{"formula": "chd* → cyclo[CH2CHCHCHCHCH]* + H* on Ru(0001) with 2.9 CH2CHCH2 nm⁻² preadsorbed", "case": "1.02 nm² cell, chd: 1,3-cyclohexadiene", "xc": "rev-vdW-DF2", "remark": "this method missed its lab check on clean surfaces' barriers", "forward barrier Ea,fwd, referenced to the adsorbed reactant [eV]": 0.21, "TS energy shift, covered minus clean surface, gas-referenced [eV]": 0.91}
{"formula": "aqueous cleavage of the Si-N bond of Si(OSi(OH)3)(OH)2-NHSiH3 (a cluster model of nitride with silica on it) by water (helped by NH3)", "case": "associative pathway, 3 additional explicit waters, etchant concentration 1 mol/L", "xc": "ωB97M-V/SMD//B3LYP-D4", "remark": "this method missed its lab check", "ΔE_elec of the product complex vs. separated reactants [kJ/mol]": -99.9}
{"formula": "the gas-phase reaction [ZnHMe]2 → 2 ZnHMe", "xc": "a collision-limit estimate on ωB97M(2)//PBE0-D3(BJ)", "remark": "not checked against measurements", "log10 of the upper-bound first-order rate constant (s⁻¹) in the high-pressure limit at 200 °C": 11.6, "log10 of the upper-bound first-order rate constant (s⁻¹) in the high-pressure limit at 300 °C": 12.5, "log10 of the upper-bound first-order rate constant (s⁻¹) in the high-pressure limit at 400 °C": 13.1}
{"formula": "the reaction SiH3Cl* → SiH2Cl* + H* on Si-terminated PtSi(011) (axes b < a < c) precovered with 5.1 F per nm²", "case": "1.58 nm² cell", "xc": "rev-vdW-DF2", "remark": "not checked against measurements; the surface itself rearranges; the layer rearranges into a higher form than its reference, and a lower one may exist; the products may have a lower form, or attract", "reaction energy with each species adsorbed separately [eV]": 0.73}
{"formula": "diamond-cubic germanium", "sg": "No. 227", "case": "substitutional N adjacent to an interstitial O atom, M_tot = 1 μ_B at q = 0, M_tot = 0 μ_B at q = -1", "xc": "HISS", "ΔQ in the one-dimensional configuration coordinate diagram (0/-1) [amu^½ Å]": 3.81, "largest shift in atomic position between the relaxed 0 and -1 charge states [angstrom]": 0.32}
{"formula": "interstitial O near the interfaces of the ZrO2/SiO2 stack on Si(001)", "case": "1.5 Å into the amorphous SiO2 from interface 3, the second interface of SiO2 with ZrO2, bonded to 1 O + 1 Si at charge 0, bonded to 2 Si at charge -2", "xc": "HSE06", "remark": "one site in one model; one charge is only metastable; not converged with the cell's size; this method missed its lab check", "(-1/-2) charge transition level above the Si VBM [eV]": -1.29, "EC − Et (-1/-2, Si) [eV]": 2.41, "defect level (-1/-2) above EV of a-ZrO2 [eV]": 2.01, "CTL (-1/-2) depth below the a-ZrO2 CBM [eV]": 3.05, "defect level (-1/-2) above EV of a-SiO2 [eV]": 2.54, "CTL (-1/-2) depth below the a-SiO2 CBM [eV]": 4.93}
{"formula": "monolayer CuInP2Se6 in the CuInP2S6 structure", "case": "under +1% biaxial strain, relaxed from a polar initial structure, polarization up", "xc": "r2SCAN+rVV10", "remark": "not checked against measurements", "E_VBM(Γ) − E_vac (top side) [eV]": -5.679, "conduction band minimum at Γ relative to the top vacuum level [eV]": -4.343}
{"formula": "Ti diffusion along the coincidence interface of Ru(0001) with Ti-terminated TiN(111)", "case": "domain-matched at 16:13 surface unit cells, 13.9° twist, TiN carrying strains of 0.3% and 0.3%", "xc": "RPBE", "remark": "the same calculation in r2SCAN missed its lab check; an idealized interface", "vacancy-mediated migration barrier of substitutional Ti on Ru sites along [2-1-10], as an Ti–vacancy pair [eV]": 2.30, "vacancy-mediated migration barrier of substitutional Ti on Ru sites along [01-10], as an Ti–vacancy pair [eV]": 2.30}
{"formula": "single Al adatom on graphene under 1.5% of biaxial tension", "xc": "transition-state theory on r2SCAN+rVV10", "remark": "this method missed its lab check on barriers", "rate constant k_hop(25 °C) per path, easiest direction [s⁻¹]": 4.1e+10, "rate constant k_hop(100 °C) per path, easiest direction [s⁻¹]": 9e+10}
{"formula": "c-silicon", "case": "substitutional Ga adjacent to an interstitial Ni atom, spin-1/2 center with charge 0, near-Cs symmetry", "xc": "HSE06", "net spin magnetization summed over all Ga sites [electrons]": 0.10, "net spin magnetization summed over all Ni sites [electrons]": 0.47, "net spin magnetization summed over all Si sites [electrons]": 0.43}
{"formula": "zinc-blende ZnSe", "case": "substitutional Au on the Zn site, ground-state configuration in each charge state", "xc": "r2SCAN", "remark": "one charge would lose its carrier to a band; not checked against measurements", "charge-state transition level (0/+1) referenced to the VBM [eV]": 0.00, "shift per unit pressure of the (+1/0) defect level measured from the valence band edge, ET − EV [meV/GPa]": -9, "pressure derivative of the (+1/0) level depth below the conduction-band minimum [meV/GPa]": 75}
{"formula": "hydroxylated m-ZrO2(-111) slab with 4.5 bridge-bonded OH per nm² of surface", "case": "surface O atom (bonded to H and Zr; accepting an H bond from O; 0.4 Å above the adsorbate-free surface's top heavy atom) beside intact adsorbed H2O2, 0.75 nm⁻² coverage", "xc": "HSE06 ΔSCF on r2SCAN+rVV10 geometries", "remark": "its lab check passed, but had no case like this; at best metastable, as a reacted form is lower; a bond of the surface opens", "O 1s core-level binding energy (CLBE, from the surface's pre-adsorption vacuum level, aligned to one measured peak) [eV]": 535.93, "EB(O 1s) − EB(substrate O 1s) [eV]": 1.30}
{"formula": "α-alumina", "sg": "No. 167", "case": "substitutional Mg on the Al site adjacent to an interstitial H atom, total magnetic moment 1 μB for q = -1 and 0 μB for q = -2, metastable configuration at q = -1", "xc": "HSE06", "remark": "one charge is never the lowest (negative U); the pair isn't bound at some charges", "charge-state transition level (−2/−1) referenced to the VBM [eV]": 5.26, "charge-state transition level (−2/−1) under the CBM [eV]": 2.85}
{"formula": "decomposition of adsorbed SiH3CH3 to adsorbed SiH2CH3 and adsorbed H on silicon-terminated NbSi2(10-12) with 13.7 preadsorbed silicon atoms per square nanometer", "case": "in-plane cell area 1.53 nm²", "xc": "harmonic transition-state theory on RPBE//rev-vdW-DF2", "remark": "the layer has a lower arrangement that the search missed", "log10 of the reverse rate coefficient in s⁻¹ per surface site at 300 °C, for unit coverages of the reacting species": -2.4, "log10 of the reactive sticking coefficient at 300 °C": -12.6}
{"formula": "the gas-phase dissociation ZrCl3(hfac) → ZrCl3 + hfac", "case": "hfac: hexafluoroacetylacetonato", "xc": "B2GP-PLYP-D3(BJ)//ωB97X-D3(BJ)", "remark": "not checked against measurements", "BDE at 0 K [eV]": 5.37}
{"formula": "a-InGaO (In:Ga = 3:1)", "case": "In atom (bonded to 7 O; to 6 O without the defect; 3.99 Å from the defect) at interstitial H (charge -1; as H on metal; nearest metals In at 1.8 Å, In at 1.9 Å, In at 2.9 Å, In at 3.2 Å and In at 3.3 Å)", "xc": "HSE06 on r2SCAN geometries", "remark": "such values missed their lab check, which had only other elements; a learned potential made the glass; usually not the lowest form at this charge", "¹¹⁵In quadrupolar coupling constant C_Q [MHz]": -182}
{"formula": "amorphous multicomponent oxide with In, Ga and Zn cations in a mole ratio of 2:3:1", "case": "O atom (neighbours Ga at 1.83 Å (which has 4 O), Zn at 1.95 Å (4 O), Zn at 1.98 Å (4 O); 2.85 Å from the defect) at an O vacancy with one H 3.9 Å away (charge -1; as H on metal; the missing O was bonded to 1 In, 2 Ga and 1 Zn; the metals nearest to the vacant site are Zn at 1.5 Å, Ga at 1.8 Å, Ga at 2.1 Å, Zn at 2.6 Å and In at 3.6 Å)", "xc": "LAK ΔSCF on r2SCAN geometries", "remark": "not checked against measurements; a learned potential made the glass; metals trap two of the electrons, and in HSE06 such forms are almost never as stable as charge +1; without the cell's charged background, about 0.2 eV higher per unit of positive charge", "O 1s XPS binding energy shift vs. the mean over O atoms in the defect-free film [eV]": -0.42}
{"formula": "defect complex V_O + 2 F near the heterointerface of an amorphous La2O3 film on amorphous SiO2", "case": "1.8 Å into the a-La2O3 from interface 1", "xc": "HSE06", "remark": "one site in one model; a metastable level; includes a wider rearrangement of the stack; involves a charge at which the stack's own anions bond to each other; this method missed its lab check", "defect level (+2/+1) above EV of a-La2O3 [eV]": 2.14}
{"formula": "otherwise clean GaP(110)", "case": "reaction CH3* + H* → CH4(g) (recombinative desorption) at two bonded surface atoms (Ga-CH3 and P-H), 1.25 nm² cell", "xc": "rev-vdW-DF2//r2SCAN+rVV10", "remark": "r2SCAN+rVV10 missed its lab check on barriers; a higher saddle may lie on the way", "Ea [eV]": 1.73, "ΔE‡_rev (adsorbed products → TS) [eV]": 1.81}
{"formula": "substitutional Ge_(1−x)Mg_x (Fd-3m, x = 3.12%, [Mg] = 1.4×10²¹ cm⁻³)", "case": "neutral dopants arranged periodically, fixed undoped r2SCAN cell, without spin-orbit interaction, Ec evaluated at L", "xc": "HSE06 on r2SCAN geometries", "remark": "not checked against measurements", "shift of the lowest VBM sublevel (doped − undoped) [eV]": -0.886, "share of the valence-band-edge spectral weight in the lowest split level [%]": 15, "energy shift upon doping of the second-lowest component of the split valence band maximum [eV]": 0.368, "share of the valence-band-edge spectral weight in the second-lowest split level [%]": 82}
{"formula": "a-InGaO (In:Ga = 1:2)", "case": "O atom (bonded to 1 In and 2 Ga; 3.88 Å from the defect) at interstitial H (charge +1; as a hydroxyl; nearest metals Ga at 2.4 Å, In at 2.8 Å, Ga at 2.8 Å, In at 3.0 Å and Ga at 3.1 Å)", "xc": "r2SCAN", "remark": "such values missed their lab check; a learned potential made the glass", "¹⁷O quadrupolar coupling constant C_Q [MHz]": 6.05, "quadrupolar asymmetry parameter ηQ": 0.02}
{"formula": "CH3CH(CH3)OH adsorbed on the Mo(110) surface with 2.3 preadsorbed acetylacetonate ligands per nm²", "case": "1.75 nm² cell, acac: acetylacetonate", "xc": "rev-vdW-DF2", "remark": "the layer has a lower arrangement that the search missed", "Bader charge on the adsorbate (net) [e]": -0.03, "ΔΦ_ads [eV]": -0.35, "highest harmonic wavenumber of the adsorbate [cm^-1]": 3313}
{"formula": "N_O substitutional defect near the SiO2/GaN interface, polar-face model", "case": "depth 6.0 Å in a-SiO2 from interface 2 with the N face (000-1) of GaN, site with 2 Si neighbours", "xc": "r2SCAN", "remark": "one site in one model; a lower electronic state wasn't relaxed; includes a wider rearrangement of the stack; not converged with the cell's size; the same calculation in HSE06 missed its lab check", "effective electron correlation energy, U_eff, of the defect in charge state +2 [eV]": 1.08}
{"formula": "an O vacancy near the interface of HfO2 on Ge(001)", "case": "0.4 Å into the amorphous HfO2 from interface 1, the upper (001) face of Ge against HfO2, at a site bonded to 2 Ge + 1 Hf, Fermi level at the VBM of Ge, against O2 molecules", "xc": "r2SCAN", "remark": "one site in one model; includes a wider rearrangement of the stack; not checked against measurements", "defect formation energy E_f for q = -1 [eV]": 4.09}
{"formula": "zinc-blende ZnS(110) with 1 ML of H2S (one per surface Zn), one-third dissociated into SH and H", "case": "band of the S-H stretch of SH bonded to Zn (one mode per cell) at the reacting site before the step S-H* + MoO2Cl2 → S-MoO2Cl* + HCl, in-plane cell area of 1.2 nm²", "xc": "PBEsol", "mean internuclear distance r of the bonds taking part in the stretch [angstrom]": 1.358}
{"formula": "SiH2I adsorbed on Si-terminated IrSi(011) (axes b < a < c) with 8.9 Cl per nm² adsorbed beforehand", "case": "in-plane cell area 1.57 nm²", "xc": "rev-vdW-DF2", "remark": "this method missed its lab check on clean surfaces; an adsorbed state may be short-lived", "adsorption energy difference from the bare surface (positive if weaker) [eV]": 0.38}
{"formula": "short-circuited TiN(111)/HfO2(001)/TiN(111) capacitor with a polar Pca2_1 film and Ti-terminated electrodes", "case": "8 cation planes thick, rock-salt TiN strained to fit the film, abrupt single-domain model, polarization counted from cubic fluorite, with 1 O removed for each outermost cation at its top interface, polarized toward the top interface, planes counted from the interface that the polarization points away from", "xc": "r2SCAN+rVV10", "remark": "not checked against measurements", "average cation charge from Bader analysis in cation layer 1 [e]": 2.15, "average cation charge from Bader analysis in cation layer 2 [e]": 2.65, "average cation charge from Bader analysis in cation layer 3 [e]": 2.66, "average cation charge from Bader analysis in cation layer 4 [e]": 2.66, "average cation charge from Bader analysis in cation layer 5 [e]": 2.66, "average cation charge from Bader analysis in cation layer 6 [e]": 2.65}
{"formula": "gas-phase ligand exchange Hf(N(CH3)2)3Cp + BH3 → HfH(N(CH3)2)2Cp + BH2N(CH3)2", "xc": "PW6B95-D3(BJ)//ωB97X-D3(BJ)", "remark": "not checked against measurements", "H(products) − H(reactants) at 298 K [kJ/mol]": -85.1}
{"formula": "wet-etch step in which H3PO4 in water breaks the Si-O bond of the SiO2 cluster model Si(OSiH3)2(OCH3)-OSiH3", "case": "associative pathway, 3 additional explicit waters, etchant concentration 1 mol/L", "xc": "ωB97M-V/C-PCM//B3LYP-D4", "remark": "this method missed its lab check", "ΔGRC relative to isolated reactants (T = 25 °C) [kJ/mol]": 26.6, "ΔG_TS1 relative to the sum of the isolated reactants (Si–O bond making, T = 25 °C) [kJ/mol]": 55.3, "free energy of intermediate 1 (adduct) at 25 °C with respect to the separated reactants [kJ/mol]": 50.3, "relative free energy of the second transition structure (H transfer) at 25 °C, with the sum of the isolated reactants set to zero [kJ/mol]": 76.2, "Gibbs energy ΔG of the 2nd intermediate (addition complex) relative to the infinitely separated reactants at 25 °C [kJ/mol]": 66.2, "ΔG(INT3, adduct) vs. separated reactants at 25 °C [kJ/mol]": 76.4}
{"formula": "rutile GeO2", "sg": "P42/mnm", "case": "Cd on Ge's site, net spin 1 μB at charge -1 and 0 μB at charge -2", "xc": "HISS", "remark": "from an extrapolated curve; such barriers missed their lab check, and real ones can be far lower", "height of the crossing point above the initial-state minimum in the configuration coordinate diagram, hole capture at q = -2 [eV]": 0.32}
{"formula": "H2 adsorbed on hydroxylated bixbyite Y2O3(111), with 3.1 bridging OH per nm²", "case": "coverage 0.52 per nm², intact", "xc": "r2SCAN+rVV10", "Bader charge on the adsorbate (net, positive for electron loss) [e]": -0.01, "adsorption-induced change in vacuum level, ΔE_vac [eV]": -0.02}
{"formula": "C interstitial near the Al2O3/4H-SiC(0001) interface", "case": "3.1 Å inside the a-Al2O3 layer from interface 1, the (0001) Si face of 4H-SiC, (1 Al, 2 O) bonding in the +2 charge state, 4 Al in the -4 charge state", "xc": "HSE06", "remark": "one site in one model", "net spin moment of the cell at charge -1 [μ_B]": 1, "shortest bond length of the C atom, to O, charge state -1 [angstrom]": 1.376, "q_IAO(C), charge state -1 [e]": -0.48, "largest Hirshfeld atomic magnetic moment, on C, in charge state -1 [μ_B]": 0.58}